Simulation summary

NaInSn2 (space group P212121)
functional: DFT (r2SCAN)
theoretical bandgap: 0.38 eV

GaSbS4 (space group P2/m)
functional: hybrid DFT (HSE06)
theoretical bandgap: 0.99 eV